Computed values

[a mean-field microkinetic model on RPBE//rev-vdW-DF2 (worse than guessing on published processes)] thermal ALD of Ru on Ru(0001) from Ru(dmbd)(CO)3, then (CH3)2NNH2, doses: 10 Pa for 2 s then 100 Pa for 10 s, with 5 s purges, dmbd: 2,3-dimethylbutadiene (remark: this model missed its lab check; the model has no sink for the precursor's carbon, so any that stays limits growth; self-limited growth, with solid C favoured): net Ru gain per ALD cycle at a substrate temperature of 400 °C = 0.27 atoms/nm²
[a mean-field microkinetic model on RPBE//rev-vdW-DF2 (worse than guessing on published processes)] thermal ALD of RuSi on Ru/Si-terminated CsCl-type RuSi(110) from RuCp2, then SiH2I2, doses: 10 Pa for 2 s then 100 Pa for 10 s, with 5 s purges (remark: this model missed its lab check; growth from the precursor alone may be false; the model has no sink for the precursor's carbon, so any that stays limits growth; some by-products' volatility is assumed; no growth of RuSi; that may be false, as this functional puts deposition too far uphill): net Ru gain per ALD cycle at a substrate temperature of 400 °C = 0.00 atoms/nm², net Si gain per ALD cycle at a substrate temperature of 400 °C = 0.00 atoms/nm²